First-principles data

We ran r2SCAN+rVV10 on substitutional C on the Ga site in Al1 Ga1 Sb2 (No. 115) (ordered phase of the alloy) and found that its number of unpaired electrons in the +1 charge state is 0.0, its number of unpaired electrons in the 0 charge state is 1, its number of unpaired electrons in the -1 charge state is 0.0 and its m_loc(C), q = 0, PAW-sphere projection is 0.12 μ_B.